Calculated properties

According to r2SCAN, Sc4AlAs3Se3 [Pmm2] has a mean distance from Sc to its 4 nearest neighbours of 2.607 Å.